DFT results

TASK predicts that N substituting for O, with F added, near the a-Al2O3/a-InGaZnO4 interface (0.2 Å deep in a-InGaZnO4, measured from interface 1) (remark: one site in one model; a metastable level in HSE06; its depth differs with its charge; the same calculation in HSE06 missed its lab check) has a (+1/0) charge transition level above the a-InGaZnO4 VBM of 1.16 eV.